amorphous SiO2 with 4.1 OH per nm², band of the Si-O stretch of OH bonded to Si (3 modes per cell) at the reacting site before the step O-H* + Si(nPr)(OMe)3 → O-Si(nPr)(OMe)2* + MeOH, 1.5 nm² cell / r²SCAN+rVV10 (remark: one small patch, and a learned potential made the glass) / average bond length for the stretching mode 1.627 Å / longitudinal Cartesian force constant between the bonded atoms 26.8 eV/Å²